Computed values

With HISS, we obtain for the (100) surface plane of Be4B (space group P4/nmm) (10.0 Å slab) a theoretical band gap of 0.0 eV.
Calculations on a thin film exposing the (001) face of ZrIn2 (~14 Å thick) with DFT (LDA) yield a theoretical band gap of 0.0 eV.
Calculations on the (100) surface plane of NiAgCu2 (space group I4/mmm) (7.5 Å slab) with PBEsol+DMFT yield a theoretical band gap of 0.0 eV.
With SevenNet-l3i5 (machine-learned potential), we obtain for AcZnPO (space group P4/nmm) a bulk elastic modulus of 98 GPa.
With DFT (PBEsol), we obtain for Cs2SrMnBr6 (space group P-3m1) (remark: without LO-TO splitting) a highest-frequency Γ mode without LO–TO splitting of 199 1/cm.
Calculations on the (11-20) surface plane of NaCrSe2 (space group R3m) (7.4 Å slab) with hybrid DFT (HSE06) yield an E_vac − E_CBM of 4.0 eV.
With HSEsol, we obtain for a sheet of CaI2 (space group R-3m) (4 layers) an IP of 7.3 eV.
With DFT (r2SCAN), we obtain for substitutional nitrogen on the boron site (NB) (next to 1 B and 2 C) in YB2C (space group Pbam) (sublattice concentration 1/16) a density of electronic states g(E) within roughly 0.4 eV on either side of the Fermi level of 0.207 states/eV per atom.
Calculations on a neutral F interstitial in In2AlN2As (space group Imm2) (30-atom cell) with DFT (PBEsol) yield a density of electronic states g(E) within roughly 0.4 eV on either side of the Fermi level of 0.087 states/eV per atom.
Calculations on CaAl2O4 (space group P21/m) with LAK yield a theoretical width of the largest electronic gap close to EF of 5.763 eV and a theoretical occupied-unoccupied gap of 5.763 eV.
Calculations on InGaAlP3 (space group Cc) with DFT (r2SCAN) yield an a of 6.865 Å, a b-axis lattice constant of 11.90 Å and a lattice parameter c of 6.861 Å.
With OFR2, we obtain for a neutral arsenic-on-gallium antisite defect (AsGa) (site 4 of 4) in ordered In0.2Ga0.8P0.8As0.2 (space group R3m) (pure-element reservoirs, 30-atom supercell) (remark: doubtful: it includes the strain energy of another functional's geometry) a formation energy of 2.3 eV.